First-principles data

Compound & Space group & Case & Theory & Formation energy [eV] \\
\hline
RuCu$_{4}$Al$_{5}$ & Cm & point defect $\mathrm{Cu_{Al}}^{0}$ (next to 3 Al, 7 Cu and 1 Ru), 30-atom cell, from the pure elements & PET-MAD-S 1.6 (machine-learned potential) & 1.13 \\
In$_{2}$Al$_{6}$As$_{3}$Sb$_{5}$ & R3m & point defect $\mathrm{V_{Al}}^{0}$ (site 4 of 6), 48-atom cell, from the pure elements & GGA-PBEsol & 3.36 \\